MEAM (force field) predicts that MnFe2Ni (space group I4/mmm) (+2% biaxial strain in the (001) plane) has a lowest optical phonon at the zone centre (negative if imaginary) of 168.7 cm⁻¹.
r2SCAN+D3(BJ)-ATM gives orthorhombic InAl$_{3}$PAs$_{3}$ (space group Pmm2, #25) (ε = -3% along [010], all other strain components zero) a lowest optical phonon at the zone centre (negative if imaginary) of 57.76 cm⁻¹, a mean electronic relative permittivity of 8.548 and a long-wavelength refractive index (mean over directions) of 2.924.
DFT (PBEsol) predicts that Zn3Al (space group I4/mmm) has a lowest optical phonon at the zone centre (negative if imaginary) of 112.3 cm⁻¹, a resistivity from phonons at 300 K (in the basal plane) of 4.100 μΩ cm, a resistivity from phonons at 300 K (along c) of 4.460 μΩ cm, an electron-phonon coupling constant λ of 0.494 and an electrons' mean free path at 300 K of 14.27 nm.
PET-OMat-S (machine-learned potential) predicts that cubic Ti$_{2}$VW (space group Fm-3m, #225) has a lowest optical phonon at the zone centre (negative if imaginary) of 58.02 cm⁻¹.
PET-OMAD-S (machine-learned potential) predicts that trigonal SrCaAu$_{2}$P$_{2}$ (space group P-3m1, #164) has a lowest optical phonon at the zone centre (negative if imaginary) of 58.81 cm⁻¹.
DFT (PBEsol) gives monoclinic MgHfSiO$_{5}$ (space group Cc, #9) a lowest optical phonon at the zone centre (negative if imaginary) of 86.07 cm⁻¹, a mean electronic relative permittivity of 3.425 and a long-wavelength refractive index (mean over directions) of 1.851.
DFT (PBEsol) gives Cu3Au-type TiPt$_{3}$ (with the lattice vectors of HfPt$_{3}$) a lowest optical phonon at the zone centre (negative if imaginary) of 86.13 cm⁻¹.
SevenNet-l3i5 (machine-learned potential) gives ZrMo3CN3 (space group P3m1) a lowest optical phonon at the zone centre (negative if imaginary) of 69.37 cm⁻¹.